Calculated properties

Crystal	Symmetry	System	Method	Remark	Result
VBaS₂O₈	R-3	-	DFT-r2SCAN	-	maximum atom-resolved spin moment 2.460 μB
CrMo5Ge2	P-4m2	-	SevenNet-l3i5 (machine-learned potential)	-	formation energy -0.15 eV atom⁻¹
nickel(III) fluoride	-	film with its surfaces parallel to the (11-20) planes, around 10 angstroms thick, outermost fluorine swapped out for chlorine	DFT-PBEsol	-	magnetic moment 0.38 μB/atom
HfGeTe(1 0 0)	P4/nmm	7.7 Å thick layer	SOGGA	-	work function 4.33 eV
Zn₂RuHf₃	P4/mmm	-	r²SCAN+SOC	-	D(E) averaged from about 0.2 eV below to about 0.2 eV above EF 0.282 states/eV per atom
SnGe₂SiSe₈	P2	Se-site Sb (next to 1 Si and 1 Sn), substituted fraction x = 1/16	DFT-PBEsol	-	ΔE_sub 1.45 eV
In₄NP₃	Amm2	In-site Si (next to 4 P), substituted fraction x = 1/16	TM	doubtful: it includes the strain energy of another functional's geometry	ΔE_sub -1.06 eV
Pd₂Ca₃(1 0 0)	P4/mbm	15.4 Å thick layer	DFT-HSE06	-	computed Eg 0.00 eV